1. Sr4PtO6 (R-3c, rhombohedral): r2SCAN+rVV10 E_form -2.55 eV per atom